{"formula": "CuLaSe2", "sg": "P21/c, no. 14", "case": "Se-site Cl (3-fold site), 1 of 16 replaced", "xc": "vdW-DF-cx", "remark": "doubtful: it includes the strain energy of another functional's geometry", "substitution energy E_sub [eV]": 0.32}
{"formula": "Pt2PdSi4", "sg": "R-3m", "case": "neutral Si vacancy (6-fold site), 28-atom cell, from the pure elements", "xc": "HSE06", "remark": "doubtful: it includes the strain energy of another functional's geometry", "formation energy E_f [eV]": 1.22}
{"formula": "Ga2ZnSr(001)", "sg": "Cmcm, no. 63", "case": "slab thickness = 13.4 Å", "xc": "optPBE-vdW", "workfunction [eV]": 2.53}
{"formula": "Ga3PtRu2", "sg": "Cmmm, no. 65", "xc": "WC", "average DOS within approximately ±0.2 eV of the Fermi level [states/eV per atom]": 0.239}